Computed values

According to DFT-r2SCAN, monoclinic In₄RaSe₇ (Pc, #7) (temperature: 150) has a c-axis lattice thermal conductivity at 150 K from the Boltzmann transport equation with r2SCAN of 0.41 W m-1 K-1.